Computed values

We ran scalar-relativistic r2SCAN on a pair of neutral K and Cr atoms in vacuum (lowest electronic state found) and found that its energy of the highest occupied orbital at an internuclear distance of 0.5 Å is -3.43 eV, its energy of the highest occupied orbital at an internuclear distance of 0.6 Å is -3.92 eV, its energy of the highest occupied orbital at an internuclear distance of 0.7 Å is -6.24 eV, its energy of the highest occupied orbital at an internuclear distance of 0.8 Å is -5.10 eV, its energy of the highest occupied orbital at an internuclear distance of 0.9 Å is -5.11 eV and its energy of the highest occupied orbital at an internuclear distance of 1 Å is -4.41 eV.

We ran RPBE//rev-vdW-DF2 on CH$_{2}$C(O)CHC(CH$_{2}$)O/PtSi(011), Si-terminated, axes b < a < c (remark: the same calculation in rev-vdW-DF2 missed its lab check) and found that its ΔE$_{form}$ with CH$_{4}$, H$_{2}$O and H$_{2}$ gases as the energy reference is 6.02 eV.

When H interstitial in low-density amorphous InGaZnO$_{4}$ (4.75 g/cm³) (charge -1, as a hydroxyl whose O is bonded to Ga at 1.85 Å, In at 2.22 Å, with the next O 1.9 Å from H) is calculated with r2SCAN meta-GGA (remark: a learned potential made the glass; this method's wavenumbers just missed their lab check), the harmonic ν(O-H) is 3394 1/cm, the R_O-H is 0.983 Å and the Bader charge of H is 0.61 e.

When the AlCl3/Ge(100) adsorption system, bare p(2×2) substrate with buckled dimers (coverage 0.78 per nm², intact) is calculated with r2SCAN+rVV10 (remark: this method missed its lab check; counts from the monomer, though the vapour can be largely dimers), the adsorption energy (negative if bound) is -1.78 eV.

When the reaction O-H* + Hf(NMe2)4 → O-Hf(NMe2)3* + HNMe2 (Hf(NMe2)4 = tetrakis(dimethylamido)hafnium) at a full inhibitor layer of (dimethylamino)trimethylsilane (bound by SiMe3(NMe2) + H* → SiC3H9* + C2H7N; 3.9 per nm²) on amorphous Ta$_{2}$O$_{5}$ with 4.7×10¹⁴ OH/cm² (1.27 nm² cell) is calculated with optB88-vdW//r2SCAN+rVV10 (remark: not checked against measurements; from a constrained structure, not a true saddle; one patch of a glass that a learned potential made; the slab has a lower form), the ΔE$_{TS}$ (vs. separated reactants) is 4.56 eV and the surface reaction barrier starting from the adsorbed state is 5.52 eV.

When Ca-doped wurtzite GaN with 6.25% cation substitution and compensating N vacancies on 2.08% of N sites (stress-free, one quasi-random Ga45Ca3N47 cell, single domain) is calculated with r2SCAN+rVV10 (remark: this method missed its lab check), the d33 piezoelectric coefficient is 4.3 pm/V, the d31 piezoelectric coefficient is -1.9 pm/V, the d15 piezoelectric coefficient is -3.8 pm/V and the piezoelectric strain coefficient d33,f of a laterally clamped film, along c is 3.25 pm/V.

When an adlayer of atomic I on Si-terminated TaSi2(10-12) (1.53 nm² cell) is calculated with rev-vdW-DF2, the work function of the adsorbate-covered surface at 0.7 per nm² is 4.77 eV, the Δq$_{Bader}$ per adsorbate (mean, negative for electron gain) at 0.7 nm⁻² is -0.39 e, the work function of the adsorbate-covered surface at 2.6 per nm² is 4.45 eV, the Δq$_{Bader}$ per adsorbate (mean, negative for electron gain) at 2.6 nm⁻² is -0.40 e, the work function of the adsorbate-covered surface at 3.9 per nm² is 4.31 eV and the Δq$_{Bader}$ per adsorbate (mean, negative for electron gain) at 3.9 nm⁻² is -0.39 e.

We ran RPBE on hcp-Ru STGB (10$\bar{1}$3)[1$\bar{2}$10] with H solute (one solute atom per 0.67 nm²) (remark: only its sign in r2SCAN was checked against measurements) and found that its Rice-Wang strengthening energy per solute atom (positive = strengthening, negative = embrittling), solute in its most stable site on either fracture surface is -0.65 eV.

When the reaction [CHO2]* + MoCl5 → Cl* + [CHO2]MoCl4* at a full inhibitor layer of HCOOH (bound by HCOOH → CHO2* + ½ H2; 7.4 per nm²), less one molecule per cell, on bare W(110) surface (1.48 nm² cell) is calculated with r2SCAN+rVV10 (remark: not checked against measurements), the ΔE$_{TS}$ (vs. separated reactants) is -1.15 eV, the surface reaction barrier starting from the adsorbed state is 1.16 eV and the reaction energy from the separated reactants to the adsorbed products is -1.95 eV.

We ran ωB97M-V without VV10//ωB97X-D3(BJ) on gaseous AsHCl2 (name: dichloroarsine) and found that its total dipole moment is 1.98 D.

When Si$_{3}$H$_{8}$* → SiH$_{3}$SiHSiH$_{3}$* + H* on Si-terminated CoSi$_{2}$(111) with 16.1 Si/nm² preadsorbed (1.12 nm² cell) is calculated with optB88-vdW//rev-vdW-DF2 (remark: the same calculation in rev-vdW-DF2 missed its lab check on clean surfaces' barriers), the transition-state energy relative to the adsorbed reactant is 0.59 eV, the reverse barrier height, E$_{b}$,rev, from products at infinite separation on the surface is 1.56 eV and the transition-state energy referenced to the vapor-phase reactant is 0.00 eV.

When the gas-phase dissociative ionization e⁻ + CH2C≡CH → CHCCH⁺ + H + 2 e⁻ (parent molecule: propargyl radical) is calculated with PBE0-D3(BJ)//ωB97X-D3(BJ) (remark: not checked against measurements), the thermochemical reaction threshold ΔE(0 K) is 13.08 eV.

We ran LAK + defect scattering theory on interstitial O in Al2Lu (Fd-3m) (remark: not checked against measurements) and found that its residual resistivity increase per at.% of defects, dilute limit is 24.1 μΩ cm per at.%.

We ran r2SCAN+rVV10 on OH over fluorinated β-Ga$_{2}$O$_{3}$(010) bearing F at 2.9 nm⁻² in terminal and 8.7 nm⁻² in bridging sites (coverage 0.73 per nm², intact) (remark: the surface is metastable, as it has a lower form) and found that its closest bonding distance of adsorbate O to surface Ga is 1.98 Å, its shortest O-H···F hydrogen bond length, from adsorbate H to acceptor F is 1.49 Å and its largest O-H bond length change upon adsorption is 0.052 Å.

We ran r2SCAN-D4//ωB97X-D3(BJ) on the gas-phase reaction MoO2Br2 + Si(OH)(OSiH3)3 → MoO2(OH)Br + SiBr(OSiH3)3 (second reactant: a molecular model of a lone silanol; surface modeled: silica) (remark: not checked against measurements) and found that its enthalpic barrier at 298 K from infinitely separated reactants along the singlet reaction path is 81.4 kJ mol⁻¹.

When the reaction MoH(EtCp)* → MoH* + (EtCp)* on Mo(110) is calculated with RPBE//rev-vdW-DF2 (remark: this method puts whole depositions too far uphill), the reaction energy at infinite separation of the adsorbed species is -0.11 eV.

We ran a collision-limit estimate on ωB97M-V//PBE0-D3(BJ) on the gas-phase reaction Y(iBu)Cl2 → YCl2 + iBu (remark: not checked against measurements) and found that its maximum possible log10 k∞ at 200 °C, k∞ in s⁻¹ is -12.4, its maximum possible log10 k∞ at 300 °C, k∞ in s⁻¹ is -6.8 and its maximum possible log10 k∞ at 400 °C, k∞ in s⁻¹ is -2.8.

We ran LAK on r2SCAN geometries on an O atom (bonded to 3 In and 1 Ga; 3.50 Å from the defect) at an O vacancy (charge +2; the missing O was bonded to 3 In; nearest metals In at 2.3 Å, In at 2.4 Å, In at 2.5 Å, In at 2.8 Å and Ga at 3.7 Å) in amorphous In-Ga mixed oxide with a molar In-to-Ga ratio of 3:1 (remark: such values missed their lab check; a learned potential made the glass) and found that its nuclear quadrupole coupling constant C_Q of ¹⁷O is 0.74 MHz.

When interfacial Ag in the coincidence cell of Cu(111) on Ta-terminated trigonal Ta$_{2}$N(0001) (one solute atom per 0.72 nm², matched at 13:9 surface cells, rotated by 13.9°, Ta2N strained by -1.2% and -1.2%) is calculated with r2SCAN meta-GGA (remark: not checked against measurements; an idealized interface, with no sites tried inside the Ta2N; the conductor would break within itself first), the surface segregation energy E$_{seg}$^surf relative to substitution in bulk Cu, solute on the Ta$_{2}$N fracture surface (negative if bound) is -0.73 eV.

We ran r2SCAN+rVV10 on a free-standing (101) film of 8 cation layers cut from polar orthorhombic (Pca21) Hf0.5Zr0.5O2 (polar axis c, Hf and Zr in alternate planes, with 1 × (O replaced by 2 F) on each face per 37 Å² cell) (remark: not checked against measurements; it may have no barrier to the lower form; only metastable; the k-mesh can miss a band edge) and found that its bulk-referenced electron affinity (positive polarization face) is 3.00 eV and its electron affinity from the bulk CBM at the negative polar surface is 4.86 eV.

When gaseous Fe(CO)3(NMe3)⁺ (quartet, cation of: tricarbonyl(trimethylamine)iron) is calculated with PBE0-D3(BJ)//ωB97X-D3(BJ) (remark: a ground state's spin is unsure), the relative electronic energy of the doublet state (quartet = 0) is 0.17 eV.

We ran r2SCAN meta-GGA on vacancy-mediated antimony diffusion on the silicon sublattice in 4H-silicon carbide (path: the lowest for long-range travel, charge -2) (remark: not checked against measurements) and found that its migration barrier is 2.74 eV.

We ran rev-vdW-DF2//r2SCAN+rVV10 on GeCl4 adsorbed on Si(100)-(2×1), with one H on each dimer atom (1.18 nm² cell) (remark: not checked against measurements) and found that its energy of molecular adsorption, with negative values meaning bound is -0.32 eV.

We ran RPBE on an O vacancy near the interface of amorphous SiO2 on amorphous InGaZnO4 (model 2) (5.4 Å into the amorphous SiO2 from interface 1, total charge 0, reaction: Si-Si + HCl → Si-Cl + H-Si) (remark: one path at one site in one model; may include a change elsewhere in the stack; not checked against measurements) and found that its forward activation energy is 1.65 eV, its E$_{a}$,rev is 1.53 eV and its energy difference between final and initial states, E$_{f}$ − E$_{i}$ is 0.12 eV.